Calculated properties

Formula & Case & Functional & Remark & WF after adsorption [eV] \\
\hline
adsorbate-free Ru(0001) & reacted CoCp(CO)2 (split into C6H5CoO (on Ru) and CO (on Ru)), surface coverage 0.99 nm⁻² & r2SCAN on r2SCAN+rVV10 geometries & other products may be lower & 4.55 \\
bare Mo(110) & reacted MoF6 (split into F4Mo (on Mo) and 2 × F (on Mo)), coverage 0.89 per nm² & r2SCAN on r2SCAN+rVV10 geometries & other products may be lower & 4.93 \\
O-covered Ir(111) (0.25 ML, fcc sites, 2×2) & reacted O3 (split into O2 (on Ir) and O (on Ir)), surface coverage 0.98 nm⁻² & r2SCAN on r2SCAN+rVV10 geometries & other products may be lower & 6.05 \\